First-principles data

compound & space group & case & theory & result \\
\hline
Na$_{2}$CdSnSe$_{4}$ & No. 12 & (010) biaxial strain, ε = -0.75% & GGA-PBEsol & strain-induced change in total energy 0.764 meV per atom; mean in-plane stress σ$_{∥}$ (positive = tensile) -0.604 GPa \\
ordered Hf$_{0.8}$Ti$_{0.2}$C & No. 71 & (100) biaxial strain, ε = +1.6% & MACE-MPA-0 (machine-learned potential) & strain-induced change in total energy 11.19 meV per atom; mean in-plane stress σ$_{∥}$ (positive = tensile) 8.974 GPa \\
CdZn$_{2}$S$_{2}$Te & No. 156 & (11$\bar{2}$0) biaxial strain, ε = -0.5% & Stillinger-Weber (force field) & strain-induced change in total energy 0.526 meV per atom; mean in-plane stress σ$_{∥}$ (positive = tensile) -0.709 GPa \\
ordered RbCaAs$_{0.5}$Sb$_{0.5}$ & No. 99 & biaxially strained by +1.5% in the (001) plane, cell otherwise fixed & PBEsol+D3(BJ) & strain-induced change in total energy 2.365 meV per atom; mean in-plane stress σ$_{∥}$ (positive = tensile) 0.754 GPa \\
InGa3Al2N6 & Cm & +2% biaxial strain in the (001) plane, other dimensions held & r²SCAN & strain-induced change in total energy 12.77 meV per atom; mean in-plane stress σ$_{∥}$ (positive = tensile) 8.635 GPa \\
ordered Ge$_{1.5}$Si$_{1.5}$N$_{4}$ & No. 174 & (0001) biaxial strain, ε = +2% & PBE+D3 & strain-induced change in total energy 12.68 meV per atom; mean in-plane stress σ$_{∥}$ (positive = tensile) 8.598 GPa \\
Ti$_{4}$CN$_{3}$ & No. 65 & (100) biaxial strain, ε = -1% & GFN1-xTB (tight binding) & strain-induced change in total energy 2.158 meV per atom; mean in-plane stress σ$_{∥}$ (positive = tensile) -4.271 GPa \\
CdZnS2 & P3m1 & -4.5% biaxial strain in the (0001) plane, other dimensions held & GGA-PBE & strain-induced change in total energy 42.35 meV per atom; mean in-plane stress σ$_{∥}$ (positive = tensile) -7.174 GPa \\
Co$_{3}$Pd$_{2}$Ni$_{3}$ & No. 6 & (001) biaxial strain, ε = +1% & MACE-MPA-0 (machine-learned potential) & strain-induced change in total energy 2.695 meV per atom; mean in-plane stress σ$_{∥}$ (positive = tensile) 3.429 GPa \\
alpha-CsPbBr$_{3}$ & - & [001], [110] shear strain component = +5.4% & GGA-PBE & strain-induced change in total energy 1.667 meV per atom; shear stress τ 0.234 GPa \\
GaAl$_{2}$PAs$_{2}$ & No. 156 & biaxially strained by -3.6% in the (0001) plane, cell otherwise fixed & GFN1-xTB (tight binding) & strain-induced change in total energy 32.01 meV per atom; mean in-plane stress σ$_{∥}$ (positive = tensile) -7.072 GPa \\
BaPtP & No. 198 & uniaxial strain ε = -1.5% along [111] & PET-OMAD-S (machine-learned potential) & strain-induced change in total energy 1.588 meV per atom; uniaxial tensile stress (negative in compression) -1.464 GPa \\
Ge$_{2}$N$_{2}$O & No. 36 & (100) biaxial strain, ε = +2.4% & MACE-MPA-0 (machine-learned potential) & strain-induced change in total energy 8.827 meV per atom; mean in-plane stress σ$_{∥}$ (positive = tensile) 4.080 GPa \\
hawleyite (CdS) & - & (001) biaxial strain, ε = +2% & Stillinger-Weber (force field) & strain-induced change in total energy 7.103 meV per atom; mean in-plane stress σ$_{∥}$ (positive = tensile) 2.230 GPa \\
InGaN2 & Cm & -1.5% uniaxial strain along [001] & PET-MAD-S 1.6 (machine-learned potential) & strain-induced change in total energy 1.841 meV per atom; uniaxial tensile stress (negative in compression) -3.028 GPa \\
orthorhombic tridymite (SiO$_{2}$) & No. 20 & (001) biaxial strain, ε = -2% & non-SCC DFTB (tight binding) & strain-induced change in total energy 2.481 meV per atom; mean in-plane stress σ$_{∥}$ (positive = tensile) -1.435 GPa \\